{"compound": "Ti2V3", "space_group": "No. 69", "method": "AM05", "density of states within about 0.2 eV of the Fermi energy [states/eV per atom]": 1.732}
{"compound": "MgZrRu4", "space_group": "No. 216", "method": "LAK", "density of states within about 0.2 eV of the Fermi energy [states/eV per atom]": 0.993}
{"compound": "Y3AsTe2", "space_group": "No. 164", "system": "(0001) plane strained biaxially by +1.5%", "method": "r2SCAN", "density of states within about 0.2 eV of the Fermi energy [states/eV per atom]": 0.444, "strain energy E_s [meV atom⁻¹]": 3.994, "mean biaxial stress (tension positive) [GPa]": 1.481}
{"compound": "Lu2ZrN3", "space_group": "No. 164", "method": "r2SCAN", "density of states within about 0.2 eV of the Fermi energy [states/eV per atom]": 0.166, "polarization-averaged intraband plasma energy [eV]": 4.773, "ω_p (basal plane) [eV]": 5.354, "ω_p ∥ c [eV]": 3.318, "orientation-averaged ρλ product [10⁻¹⁶ Ω m²]": 18.23, "in-plane ρλ product [10⁻¹⁶ Ω m²]": 14.63}
{"compound": "InAl3N3Sb", "space_group": "No. 6", "method": "PBEsol", "density of states within about 0.2 eV of the Fermi energy [states/eV per atom]": 0.191}
{"compound": "Ru2Pt", "space_group": "No. 139", "method": "HSE03+SOC", "density of states within about 0.2 eV of the Fermi energy [states/eV per atom]": 0.723, "⟨v_F⟩ [10⁵ m/s]": 6.184}
{"compound": "TiHfTaGe6", "space_group": "No. 3", "system": "at p = 4.5 GPa", "method": "N12", "density of states within about 0.2 eV of the Fermi energy [states/eV per atom]": 0.294}
{"compound": "Nb", "space_group": "No. 166", "method": "HSE06", "density of states within about 0.2 eV of the Fermi energy [states/eV per atom]": 1.129, "⟨v_F⟩ [10⁵ m/s]": 6.971}
{"compound": "MoRu", "space_group": "No. 221", "method": "HSE06", "remark": "doubtful", "density of states within about 0.2 eV of the Fermi energy [states/eV per atom]": 0.805, "spin polarisation in the vicinity of the Fermi level [%]": 31.82, "largest atomic spin magnetic moment [μ_B]": 0.756}
{"compound": "Ru2Cu3", "space_group": "No. 139", "method": "HSE06", "density of states within about 0.2 eV of the Fermi energy [states/eV per atom]": 0.587}
{"compound": "Sc4Au3In", "space_group": "R-3m", "system": "+2% biaxial strain in the (10-10) plane", "method": "LDA (VWN)", "density of states within about 0.2 eV of the Fermi energy [states/eV per atom]": 0.880}
{"compound": "NbCoSi2", "space_group": "P4/nmm", "method": "r2SCAN", "density of states within about 0.2 eV of the Fermi energy [states/eV per atom]": 0.447}
{"compound": "TiNbVW", "space_group": "No. 216", "system": "at p = 6 GPa", "method": "LDA", "density of states within about 0.2 eV of the Fermi energy [states/eV per atom]": 1.501, "⟨v_F⟩ [10⁵ m/s]": 4.183}
{"compound": "Rb2WOCl5", "space_group": "I4mm", "system": "-0.75% uniaxial strain along [001]", "method": "r2SCAN+D3(BJ)", "density of states within about 0.2 eV of the Fermi energy [states/eV per atom]": 0.429, "strain energy E_s [meV atom⁻¹]": 0.105, "axial stress under uniaxial loading (tensile positive) [GPa]": -0.144}
{"compound": "MgHf3O4", "space_group": "Pm-3m", "system": "on the lattice of MgHf3N4", "method": "WC", "density of states within about 0.2 eV of the Fermi energy [states/eV per atom]": 0.521}
{"compound": "AgAlF6", "space_group": "R-3", "method": "PBEsol", "remark": "doubtful: a missing or small moment may come from starting with too little spin, or none", "density of states within about 0.2 eV of the Fermi energy [states/eV per atom]": 1.314}
{"compound": "MnAu5", "space_group": "No. 189", "system": "at p = 3 GPa", "method": "LDA (VWN)", "density of states within about 0.2 eV of the Fermi energy [states/eV per atom]": 0.452, "spin polarisation in the vicinity of the Fermi level [%]": -31.88, "largest atomic spin magnetic moment [μ_B]": 3.993}
{"compound": "GeSi5C2", "space_group": "No. 38", "system": "at p = 3 GPa", "method": "GFN1-xTB (tight binding)", "density of states within about 0.2 eV of the Fermi energy [states/eV per atom]": 0.151}
{"compound": "VCo", "space_group": "No. 11", "method": "PBEsol", "density of states within about 0.2 eV of the Fermi energy [states/eV per atom]": 0.981, "⟨v_F⟩ [10⁵ m/s]": 2.816}
{"compound": "CoNiCu", "space_group": "No. 156", "method": "HSE06", "density of states within about 0.2 eV of the Fermi energy [states/eV per atom]": 0.375, "spin polarisation in the vicinity of the Fermi level [%]": -41.64, "largest atomic spin magnetic moment [μ_B]": 2.167}
{"compound": "LiRhPdZn", "space_group": "No. 216", "method": "LDA (VWN)", "density of states within about 0.2 eV of the Fermi energy [states/eV per atom]": 0.535, "⟨v_F⟩ [10⁵ m/s]": 5.306}
{"compound": "HfIr2Ga", "space_group": "No. 139", "system": "(001) plane strained biaxially by -2.4%", "method": "r2SCAN", "density of states within about 0.2 eV of the Fermi energy [states/eV per atom]": 0.264, "⟨v_F⟩ [10⁵ m/s]": 8.523, "strain energy E_s [meV atom⁻¹]": 19.47, "mean biaxial stress (tension positive) [GPa]": -8.159}
{"compound": "Cu2PSe4", "space_group": "No. 121", "method": "LDA", "density of states within about 0.2 eV of the Fermi energy [states/eV per atom]": 0.830}
{"compound": "1T-TaS2", "system": "(0001) plane strained biaxially by -1.2%", "method": "HSE06+D3(BJ)", "density of states within about 0.2 eV of the Fermi energy [states/eV per atom]": 0.361, "⟨v_F⟩ [10⁵ m/s]": 7.069, "strain energy E_s [meV atom⁻¹]": 3.756, "mean biaxial stress (tension positive) [GPa]": -2.784}